Relaxed structures from a DFT study of the gas-phase abstraction Hf(N(CH3)2)4 + OH → Hf(CH3NCH2)(N(CH3)2)3 + H2O

They can include metastable forms and fragments. Learned potentials proposed many of the starting structures.

The reactants' complex (8 C, 25 H, 1 Hf, 4 N and 1 O atoms, doublet), relaxed in ωB97X-D3(BJ):
39
pbc="F F F"
Hf 0.525 -0.07 0.427
C 0.461 1.111 3.189
H 0.495 0.012 3.299
H 1.333 1.525 3.735
H -0.451 1.458 3.717
N 0.458 1.485 1.789
C 0.388 2.916 1.608
H 1.248 3.44 2.077
H -0.531 3.347 2.059
H 0.387 3.164 0.536
C -1.041 1.538 -1.725
H -1.12 2.642 -1.796
H -1.283 1.13 -2.729
H -1.828 1.196 -1.031
N 0.259 1.119 -1.262
C 1.336 1.549 -2.12
H 2.307 1.207 -1.725
H 1.236 1.15 -3.153
H 1.383 2.654 -2.205
C 1.803 -1.904 -2.111
H 1.784 -2.954 -2.459
H 2.668 -1.746 -1.454
H 1.897 -1.268 -3.012
N 0.591 -1.59 -1.402
C -0.605 -1.854 -2.158
H -1.49 -1.566 -1.576
H -0.667 -2.929 -2.41
H -0.597 -1.294 -3.113
C -2.31 -0.495 1.652
H -2.213 0.602 1.628
H -3.236 -0.767 1.102
H -2.466 -0.791 2.71
N -1.137 -1.12 1.079
C -1.202 -2.564 1.141
H -0.279 -3.014 0.741
H -2.053 -2.973 0.555
H -1.325 -2.931 2.181
O 2.327 -0.868 0.782
H 2.95 -0.547 1.437
